CdFeNpO6 (P42nm)
functional: r2SCAN+U
E_above_hull: 91 meV/atom
ρ: 7.26 g/cc
spin-orbit-corrected formation energy per atom: -2.144 eV/atom

BaGdAgSeS2 (Cmcm, no. 63)
functional: HSE06
computed Eg (direct): 2.52 eV

WTe3O12 (P-1, no. 2)
functional: r2SCAN
E_form: -1.26 eV/atom

CrMnFeSi (F-43m, no. 216)
functional: r2SCAN
E_form: -0.09 eV/atom

FeTa2S6 (Cm, no. 8)
functional: r2SCAN+rVV10
E_above_hull: 42 meV/atom
energy of cohesion: 5.41 eV/atom
ρ: 6.13 g/cc
spin-orbit-corrected formation energy per atom: -0.950 eV/atom

Ac4PtSe3 (Cmmm, no. 65)
functional: r2SCAN+rVV10
computed band-gap energy (incl. SOC): 0.00 eV

Cd2PCl2 (P21/c)
functional: r2SCAN
n(Cd 4d) per atom summed over filled states: 10
centre of gravity of the occupied Cd 4d states with respect to the top of the valence band: -8.36 eV
n(P 3p) per atom summed over filled states: 4.1
centre of gravity of the occupied P 3p states with respect to the top of the valence band: -2.61 eV
n(Cl 3p) per atom summed over filled states: 5.7
centre of gravity of the occupied Cl 3p states with respect to the top of the valence band: -3.47 eV

ZrSbSe4 (C2/m, no. 12)
functional: r2SCAN+rVV10
dip position in the reflection spectrum: 500 nm
R at the reflectance dip: 25 %

La2PtAu3Sn4 (P-4m2, no. 115)
functional: r2SCAN
n(Au 5d) per atom summed over filled states: 9.6
occupied Au 5d band center relative to the Fermi level: -5.32 eV
n(Sn 5s) per atom summed over filled states: 1.5
occupied Sn 5s band center relative to the Fermi level: -7.71 eV
n(Sn 5p) per atom summed over filled states: 2.8
occupied Sn 5p band center relative to the Fermi level: -3.37 eV

Ta6FeIn (Pm-3, no. 200)
functional: r2SCAN
plasma frequency ωp: 3.16 eV
rms Fermi velocity ⟨v_F²⟩^(1/2): 2.69 ×10⁵ m/s
ρ0λ product: 14.6 ×10⁻¹⁶ Ω m²

Cs3KSb2O5 (Cm, no. 8)
functional: r2SCAN with spin–orbit coupling
magnitude of the valence-band spin splitting: 0.00 meV
energy separation of the spin-split conduction bands: 0.00 meV

TlSn2MoF8 (P-1, no. 2)
functional: r2SCAN+U
effective valence band density of states (300 K): 3.4e+19 cm⁻³
energy separation to the next valence band of the same spin: 0.30 eV
absolute energy difference between the majority- and minority-spin VBMs: 0.39 eV